First-principles data

* Os₂O₂BrCl₃ [#5]: r2SCAN+D3(BJ) energy of mixing from OsOCl2 and OsOBr2 in the Immm structure 2.122 meV/atom